## Rb3K3MnBr8 (R-3m)
r2SCAN+U+rVV10 results
calculated least direct gap: 3.89 eV

## K2FeCl4 (P21)
hybrid DFT (HSE06) results
calculated least direct gap: 3.71 eV

## Cu2BeSiS4 (I-42m)
hybrid DFT (HSE06) results
calculated least direct gap: 2.84 eV
calculated band gap with spin-orbit coupling: 2.69 eV

## ScInS3 (P21/m)
hybrid DFT (HSE06) results
calculated least direct gap: 2.81 eV
calculated band gap with spin-orbit coupling: 2.75 eV

## CaPdF6 (R-3)
GW (G0W0@r2SCAN) results
calculated least direct gap: 6.24 eV
quasiparticle weight at valence top: 0.76
quasiparticle weight at conduction bottom: 0.78
calculated band gap with spin-orbit coupling: 6.19 eV
calculated least direct gap with spin-orbit coupling: 6.22 eV

## NH4Fe(HAsO4)2 (P-1)
hybrid DFT (HSE06) results
calculated least direct gap: 3.73 eV

## Sr3CaSe4 (P4/mmm)
hybrid DFT (HSE06) results
calculated least direct gap: 3.02 eV
calculated band gap with spin-orbit coupling: 2.88 eV
calculated least direct gap with spin-orbit coupling: 2.88 eV

## Tl3Zn2CrF9 (C2/m)
hybrid DFT (HSE06) results
calculated least direct gap: 3.04 eV
calculated band gap with spin-orbit coupling: 2.77 eV

## C10H14S2 (C2/c)
r2SCAN+rVV10 results
calculated least direct gap: 3.24 eV

## TlCuThSe3 (Cmcm)
hybrid DFT (HSE06) results
calculated least direct gap: 2.42 eV
calculated band gap with spin-orbit coupling: 2.23 eV
calculated least direct gap with spin-orbit coupling: 2.39 eV

## Ti2V4C3S3 (C2/c)
hybrid DFT (HSE06) results
calculated least direct gap: 0.47 eV

## BaGaGeH (P3m1)
hybrid DFT (HSE06) results
calculated least direct gap: 0.87 eV
calculated band gap with spin-orbit coupling: 0.80 eV

## Li3CuAl2O6 (C2/m)
hybrid DFT (HSE06) results
calculated least direct gap: 3.06 eV

## Na3Y2RhO6 (C2/m)
DFT (r2SCAN) results
calculated least direct gap: 2.24 eV

## SrAg2F4 (C2/m)
DFT (r2SCAN) results
calculated least direct gap: 2.02 eV

## RbGeSbO5 (Pna21)
hybrid DFT (HSE06) results
calculated least direct gap: 4.31 eV
calculated band gap with spin-orbit coupling: 4.31 eV
calculated least direct gap with spin-orbit coupling: 4.31 eV

## cotunnite-type MnF2 (Pnma)
r2SCAN+U results
calculated least direct gap: 4.33 eV
observed: MnF2 (rutile, P42/mnm): band gap 9.0 eV

## Rb2NaP (P63/mmc)
hybrid DFT (HSE06) results
calculated least direct gap: 0.90 eV
calculated band gap with spin-orbit coupling: 0.89 eV

## KBiSnS3 (P21/m)
hybrid DFT (HSE06) results
calculated least direct gap: 2.12 eV
calculated band gap with spin-orbit coupling: 1.51 eV
calculated least direct gap with spin-orbit coupling: 1.70 eV

## Gd2Zn2SbAsO2 (P4mm)
hybrid DFT (HSE06) results
calculated least direct gap: 1.23 eV
calculated band gap with spin-orbit coupling: 1.03 eV

## Cs2Na2NpS4 (C2/m)
r2SCAN+rVV10 results
calculated least direct gap: 1.48 eV
calculated band gap with spin-orbit coupling: 1.20 eV

## Cs5TcO4Cl2 (Amm2)
hybrid DFT (HSE06) results
calculated least direct gap: 2.78 eV

## C10H10N12O2Zn (P21/c)
hybrid DFT (HSE06) results
calculated least direct gap: 4.04 eV
calculated band gap with spin-orbit coupling: 4.04 eV

## BaInCl3 (P21/m)
hybrid DFT (HSE06) results
calculated least direct gap: 4.11 eV
calculated band gap with spin-orbit coupling: 4.03 eV